Calculated properties

reaction Ti(N(CH3)2)2(NH)Cl2* → Ti(N(CH3)2)2(HCl)NCl* on N/Ti-terminated TiN(100) by rev-vdW-DF2 (remark: this method missed its lab check) => activation barrier from the adsorbed reactant 1.84 eV
the reaction SiH2N(C(CH3)(NCH(CH3)2))(CH(CH3)2)* → SiHN(C(CH3)(NCH(CH3)2))(CH(CH3)2)* + H* on Si-terminated CoSi2(111) by r2SCAN+rVV10//rev-vdW-DF2 (remark: the same calculation in rev-vdW-DF2 missed its lab check) => activation barrier from the adsorbed reactant 0.46 eV
SiHF₂* → SiF₂* + H* on Rh(111) by r2SCAN+rVV10//rev-vdW-DF2 (remark: the same calculation in rev-vdW-DF2 missed its lab check; the saddle is mainly another motion than the bond's breaking; the slab's lower magnetic state isn't used) => activation barrier from the adsorbed reactant 0.03 eV
the reaction SiClCH2CHCH2* → SiCH2CHCH2* + Cl* on Si-terminated PtSi(011) (axes b < a < c) by RPBE//rev-vdW-DF2 (remark: the barrier may be far too high, as the path may not begin at the reactant's lowest pose) => activation barrier from the adsorbed reactant 0.65 eV
surface reaction SiClI* → SiI* + Cl* on the Si-terminated MnP-type RhSi(011) surface (axes b < a < c) by r2SCAN+rVV10//rev-vdW-DF2 (remark: the same calculation in rev-vdW-DF2 missed its lab check) => activation barrier from the adsorbed reactant 0.38 eV
SiBr₂CH₃* → SiBrCH₃* + Br* on W(110) by optB88-vdW//rev-vdW-DF2 (remark: the same calculation in rev-vdW-DF2 missed its lab check; further bonds break past the saddle; the top lies below the separated reactants or products) => activation barrier from the adsorbed reactant 1.69 eV
loss of one H atom from adsorbed CH₃CH₂I to the Ru(0001) surface, leaving CH₂CH₂I* and H*, at a CH₃ precoverage of 5.9 per nm², A = 1.02 nm² by rev-vdW-DF2 (remark: this method missed its lab check on clean surfaces' barriers; the saddle is mainly another motion than the bond's breaking; further bonds break past the saddle; the top lies below the separated reactants or products) => activation barrier from the adsorbed reactant 0.00 eV
CH₃C(CH)CH* dissociation into CH₃CCH* and CH* on the Al/Ni-terminated NiAl(110) surface by RPBE//rev-vdW-DF2 => activation barrier from the adsorbed reactant 0.98 eV
CH₃C(O)₂CHC(CH)O* → CH₃C(O)₂CHC(C)O* + H* on Mo(110) by optB88-vdW//rev-vdW-DF2 (remark: the same calculation in rev-vdW-DF2 missed its lab check) => activation barrier from the adsorbed reactant 0.89 eV
the reaction Mo((CH3)3CN)(N(CH3)2)* → Mo((CH3)3CN)* + N(CH3)2* on Si-terminated Mo5Si3(110) by RPBE//rev-vdW-DF2 (remark: a ligand is bound by another atom than usual; the barrier may be too low, as DFT didn't follow the whole path) => activation barrier from the adsorbed reactant 0.54 eV
dissociation of adsorbed C₂H₆ into 2 adsorbed CH₃ on the Si-terminated NbSi₂(10-12) surface by RPBE//rev-vdW-DF2 (remark: the reactant is unbound in this method, so this means little) => activation barrier from the adsorbed reactant 2.49 eV
the reaction AlH2Cl* → AlHCl* + H* on Al-terminated θ-CuAl2(001) by r2SCAN+rVV10//rev-vdW-DF2 (remark: the same calculation in rev-vdW-DF2 missed its lab check) => activation barrier from the adsorbed reactant 0.60 eV, energy of the transition state relative to the gas-phase reactant -1.48 eV